formula; case; functional; remark; result
Pt adatom on free-standing graphene with a hexavacancy (one six-membered ring missing) whose 6 rim atoms are replaced by N; where it lands; r²SCAN+rVV10; this method missed its lab check; out-of-plane distance from the center plane of the sheet 0.00 Å
single Co atom on freestanding pristine monolayer 1T-HfSe2; at its deepest site; r²SCAN+rVV10; -; "out-of-plane distance from the center plane of the sheet 1.04 Å; atoms-in-molecules (AIM) charge on Co 0.10 e; local magnetic moment on the Co atom from Hirshfeld partitioning 1.22 μ_B; total spin moment of the cell 1 μ_B; shortest Co-Se distance 2.32 Å; shortest Co-Hf distance 2.60 Å"
one copper atom on an unsupported 1H-WS2 monolayer with two neighbouring columns of sulfur removed; where it lands; r²SCAN+rVV10; this method missed its lab check; out-of-plane distance from the center plane of the sheet 1.88 Å
single iron atom on free-standing graphene with a divacancy whose 4 rim atoms alternate N, O, N, ...; where it lands; r²SCAN+rVV10; this method missed its lab check; out-of-plane distance from the center plane of the sheet 0.00 Å
Zr adatom on free-standing graphene with a hexavacancy (one six-membered ring missing) whose 6 rim atoms are replaced by O; where it lands; r²SCAN+rVV10; this method missed its lab check; out-of-plane distance from the center plane of the sheet 0.00 Å
one Cr atom on free-standing monolayer h-BN with a single B vacancy whose 3 rim atoms are replaced by O; at the transition state for passing through; r²SCAN+rVV10; -; "out-of-plane distance from the center plane of the sheet 1.37 Å; atoms-in-molecules (AIM) charge on Cr 0.84 e; local magnetic moment on the Cr atom from Hirshfeld partitioning 4.53 μ_B; total spin moment of the cell 4 μ_B; shortest Cr-O distance 1.92 Å; deformation energy, E_def, of the 2D sheet 4.03 eV"
one Ag atom on free-standing graphene with a six-atom hole (one ring) whose 6 rim atoms each carry one H; at the transition state for passing through; r²SCAN+rVV10; -; "out-of-plane distance from the center plane of the sheet 0.00 Å; atoms-in-molecules (AIM) charge on Ag 0.29 e; local magnetic moment on the Ag atom from Hirshfeld partitioning 0.33 μ_B; total spin moment of the cell 1 μ_B; shortest Ag-H distance 2.05 Å; deformation energy, E_def, of the 2D sheet 0.67 eV"
single Sn atom on freestanding pristine monolayer 1T-PtSe2; at its deepest site; r²SCAN+rVV10; -; "out-of-plane distance from the center plane of the sheet 0.83 Å; atoms-in-molecules (AIM) charge on Sn 1.30 e; local magnetic moment on the Sn atom from Hirshfeld partitioning 0.00 μ_B; total spin moment of the cell 0 μ_B; shortest Sn-Pt distance 2.47 Å; shortest Sn-Se distance 2.54 Å"
single V atom on freestanding monolayer h-BN with one B vacancy; where it lands; r²SCAN+rVV10; this method missed its lab check; out-of-plane distance from the center plane of the sheet 1.14 Å
one Zr atom on free-standing monolayer h-BN with a four-atom hole (one N and its three neighbours); where it lands; r²SCAN+rVV10; this method missed its lab check; out-of-plane distance from the center plane of the sheet 0.01 Å
single Ni atom on freestanding pristine monolayer 1T-TiS2; where it lands; r²SCAN+rVV10; this method missed its lab check; out-of-plane distance from the center plane of the sheet 1.79 Å
single hafnium atom on free-standing graphene with a divacancy whose 4 rim atoms alternate N, O, N, ...; where it lands; r²SCAN+rVV10; this method missed its lab check; out-of-plane distance from the center plane of the sheet 0.35 Å
one chromium atom on a free-standing, defect-free graphene sheet; where it lands; r²SCAN+rVV10; this method missed its lab check; out-of-plane distance from the center plane of the sheet 2.36 Å
single Y atom on freestanding pristine monolayer 1T-TiS2; at the transition state for passing through; r²SCAN+rVV10; -; "out-of-plane distance from the center plane of the sheet 0.02 Å; atoms-in-molecules (AIM) charge on Y 1.80 e; local magnetic moment on the Y atom from Hirshfeld partitioning 0.01 μ_B; total spin moment of the cell 1 μ_B; shortest Y-S distance 2.66 Å; shortest Y-Ti distance 2.74 Å"
one K atom on free-standing monolayer h-BN with a single B vacancy whose 3 rim atoms are replaced by O; at the transition state for passing through; r²SCAN+rVV10; -; "out-of-plane distance from the center plane of the sheet 0.09 Å; atoms-in-molecules (AIM) charge on K 0.76 e; local magnetic moment on the K atom from Hirshfeld partitioning 0.12 μ_B; total spin moment of the cell 1 μ_B; shortest K-O distance 2.17 Å; shortest K-B distance 2.46 Å"
single Se atom on a pristine freestanding hexagonal SiO2 bilayer; where it lands; r²SCAN+rVV10; -; "vertical distance from the central plane of the sheet 4.63 Å; partial charge on Se (Bader) 0.01 e; magnetic moment in the PAW sphere of Se 1.12 μB; smallest separation between the guest selenium and any oxygen atom of the host sheet 3.36 Å; smallest separation between the guest selenium and any silicon atom of the host sheet 4.00 Å; displacement of the most displaced sheet atom 0.02 Å"